First-principles data

| formula | space group | case | functional | remark | result | experiment |
|---|---|---|---|---|---|---|
| WN | P63mc, hexagonal | (10-10) slab, 10.0 Å thick film | DFT-LDA | - | WF 5.07 eV | WN (phase not stated): work function = 5 eV (capacitor top electrode material) |
| AlGaB2P4 | P3m1, trigonal | B(P)^0 defect (site 2 of 4), 32-atom cell, μi = μi(pure element) | RPBE | doubtful: it includes the strain energy of another functional's geometry | formation energy E_f 1.11 eV | - |
| InAlB2P4 | R3m | neutral P vacancy (next to 1 Al and 3 B), 32-atom cell, from the pure elements | DFT (PBE) | - | formation energy E_f 2.90 eV | - |
| ordered Mg0.5Zn0.5O | P3m1, trigonal | (11-20) slab, 4.9 Å thick film | DFT (PBEsol) | - | conduction band minimum below the vacuum level 3.48 eV | - |
| r-BN | R3m, rhombohedral | two-dimensional structure, 1 monolayer | HSE06 hybrid DFT | - | conduction band minimum below the vacuum level 1.00 eV | BN (cubic, F-43m): electron affinity = -0.3 eV |
| VMoN2 | P3m1 | - | DFT (PBE) | doubtful: it includes the strain energy of another functional's geometry | formation energy -0.73 eV per atom | - |
| CrCoCu | Imm2, orthorhombic | (010) slab, 8.7 Å thick film | DFT (PBE) | doubtful | surface energy 2.98 J m⁻² | - |
| W2B | I4/mcm, tetragonal | - | DFT-LDA | doubtful: it includes the strain energy of another functional's geometry | formation energy -0.32 eV per atom | formation enthalpy = -65.3 kJ/mol (tetragonal C16 CuAl2-type, 298 K) |
| Co2ZrSi2 | Fmmm, orthorhombic | V(Co)^0 defect, (110) biaxial strain ε = -1% (indexed on the ordered crystal's axes), 25 atoms per cell, elemental reference states | PET-OMat-S (machine-learned potential) | - | formation energy E_f 1.25 eV | - |
| rutile SnO2 | P42/mnm | (110) surface, 10.1 Å film | TPSS | - | conduction band minimum below the vacuum level 6.28 eV | SnO2 (P42/mnm): electron affinity = 4.5 eV |
| Pb4SSeTe2 | C2/m, monoclinic | (010) slab, 8.8 Å thick film | DFT (PBEsol) | - | surface energy 0.34 J m⁻² | - |
| β-GaSe | - | Bi(Se) defect, x_Bi = 25% | PBE+D4 | - | calculated HOMO-LUMO gap 0.000 eV | - |
| YScInN3 | P3m1 | neutral Y vacancy, 24-atom cell, from the pure elements | AM05 | doubtful: it includes the strain energy of another functional's geometry | formation energy E_f 8.52 eV | - |
| SnGeSb4Se4Te4 | Cm, monoclinic | two-dimensional structure, 1 monolayer | r²SCAN+rVV10 | - | calculated electronic band gap 0.22 eV | - |
| GeSi2 | C2/m, monoclinic | V(Si)^0 defect (next to 2 Ge and 2 Si), 36-atom supercell | RPBE | doubtful | net spin magnetisation per cell 0.266 μB; largest single-site spin moment (m_max) 0.052 μB | - |
| rock-salt SnSe | Fm-3m | (110) surface, 6.3 Å film | DFT (PBE) | doubtful: it includes the strain energy of another functional's geometry | surface energy 0.46 J m⁻² | - |